DFT results

Fe<sub>5</sub>Cr(PO<sub>4</sub>)<sub>6</sub> (C2/m); r2SCAN+U; G 75 GPa; Young's modulus (Y) 185 GPa
Hg<sub>2</sub>BeTe<sub>3</sub> (Imm2); r2SCAN; density ρ 7.18 g/cc; decomposition energy ΔE<sub>d</sub> (compound minus competing phases) 31 meV atom⁻¹; cohesive energy per atom 2.18 eV/atom
Cr<sub>6</sub>O<sub>11</sub> (P-1); r2SCANh; density ρ 5.01 g/cc; decomposition energy ΔE<sub>d</sub> (compound minus competing phases) 20 meV atom⁻¹
A15 Nb3Pt (Pm-3n); r2SCAN; density ρ 11.38 g/cc; decomposition energy ΔE<sub>d</sub> (compound minus competing phases) -15 meV atom⁻¹; cohesive energy per atom 6.70 eV/atom; D(E<sub>F</sub>) 1.36 per eV per atom; vs measured: density 11.5 g/cm³
Mn7Fe (Fm-3m), (331) surface; r2SCAN; surface energy 1.90 J/m^2
cubic antiperovskite Na<sub>3</sub>OI(310) slab; r2SCAN; surface energy 0.47 J/m^2
MnGaB (Cmmm); r2SCAN; bulk modulus 123 GPa
Hg<sub>2</sub>CdS<sub>3</sub> (Cc); HSE06, with r2SCAN's spin-orbit correction; calculated energy gap of the cell's light-absorbing material 0.90 eV
Cu<sub>2</sub>VO<sub>5</sub>(110) slab (Pnnm); r2SCAN; surface energy 0.46 J/m^2
HfAl<sub>4</sub>C<sub>4</sub> (P-3m1); r2SCAN; density ρ 5.29 g/cc; decomposition energy ΔE<sub>d</sub> (compound minus competing phases) 12 meV atom⁻¹; cohesive energy per atom 6.09 eV/atom; D(E<sub>F</sub>) 0.12 per eV per atom
full-Heusler Sr<sub>2</sub>AuBi; r2SCAN; density ρ 7.63 g/cc; decomposition energy ΔE<sub>d</sub> (compound minus competing phases) 37 meV atom⁻¹; cohesive energy per atom 3.30 eV/atom
AcBi3S6 (P21/m), (10-1) surface; r2SCAN+rVV10; ionization potential 4.79 eV
CsLiZnO2 (I-4m2); r2SCAN; formation energy per atom -1.67 eV/atom
La3CuSnSe7 (P6_3, hexagonal); r2SCAN, from the elastic constants; v<sub>L</sub> (polycrystal) 3.74 km/s; v<sub>t</sub> (polycrystal) 2.03 km/s; Debye temperature θ<sub>D</sub> calculated from elastic constants 224 K
Li<sub>2</sub>WO<sub>4</sub>-IV; r2SCAN; calculated VBM–CBM gap 4.15 eV; vs measured: Li2WO4 (R-3): optical gap 3.5 eV (indirect allowed Tauc fit, UV-Vis Kubelka-Munk Tauc plot)
Ca2SiB2O7 (P-421m), (201) surface; r2SCAN; surface energy 0.88 J/m^2
KCuPO<sub>4</sub>·H<sub>2</sub>O (P2<sub>1</sub>/c); r2SCAN+U; formation energy per atom -1.80 eV/atom
ordered MgTe<sub>0.8</sub>S<sub>0.2</sub> (Immm); diffusion Monte Carlo on cohesion (with LDA's fixed nodes, against r2SCAN); diffusion Monte Carlo correction to the cohesive energy 0.02 eV/atom
orthorhombic perovskite NaUO<sub>3</sub>(010) slab; r2SCAN; surface energy 1.06 J/m^2
Al2VSe4 (P-3m1); r2SCAN+rVV10; density ρ 4.28 g/cc; decomposition energy ΔE<sub>d</sub> (compound minus competing phases) 5 meV atom⁻¹; cohesive energy per atom 4.33 eV/atom
P<sub>4</sub>O<sub>7</sub>Se(011) slab (P2<sub>1</sub>/c); r2SCAN+rVV10; surface energy 0.15 J/m^2
LiScSn (P4/nmm); the relaxation of a second structure type (r2SCAN); DFT energy gap shift ΔE<sub>g</sub> on adopting the C1_b (half-Heusler) structure 0.87 eV; volumetric change ΔV/V on adopting the C1_b (half-Heusler) structure 17.7 %
ferroelectric LiNbO<sub>3</sub> (R3c); r2SCAN; G 67 GPa; Young's modulus (Y) 169 GPa; vs measured: shear modulus 68 GPa, Young's modulus 170 GPa
Sr9Ag2Cd4O14 (C2/m); HSE06; calculated E<sub>g</sub>^dir 2.92 eV; density ρ 5.61 g/cc; decomposition energy ΔE<sub>d</sub> (compound minus competing phases) 33 meV atom⁻¹